Calculated properties

With PBEsol, we obtain for a substitutional Au impurity at the Ni site (AuNi) in CaNi2Cu4 in I4/mmm, #139 (1 out of 8) a density of states within about 0.4 eV of the Fermi energy of 0.589 states/eV per atom.
Calculations on Mg3La4Co2 in P2/m with LDA yield a density of states within about 0.4 eV of the Fermi energy of 0.918 states/eV per atom.
Calculations on a neutral O vacancy (VO) (site 1 of 5) in NbTi5O12 in C2/m, #12 (36-atom simulation cell) with optPBE-vdW yield a density of states within about 0.4 eV of the Fermi energy of 0.467 states/eV per atom.
With r2SCAN, we obtain for UCu5 in F-43m, #216 a density of states within about 0.4 eV of the Fermi energy of 1.552 states/eV per atom.
With optB88-vdW, we obtain for a substitutional Sb impurity at the Te site (SbTe) (site 5 of 5) in Hf3STe5 in P3m1, #156 (1 out of 20) a density of states within about 0.4 eV of the Fermi energy of 0.232 states/eV per atom.
Calculations on ZrPd3Ge3Si in Pm, #6 with optB88-vdW yield a density of states within about 0.4 eV of the Fermi energy of 0.490 states/eV per atom.
With SOGGA, we obtain for Ag2Cu7 in C2/m, #12 a density of states within about 0.4 eV of the Fermi energy of 0.302 states/eV per atom.
Calculations on Ir4CuNi3 in Fmm2, #42 with r2SCAN yield a density of states within about 0.4 eV of the Fermi energy of 1.226 states/eV per atom and an energy of mixing ΔE_mix (reference states: IrNi and IrCu, both in space group Pmmn) of 7.053 meV atom⁻¹.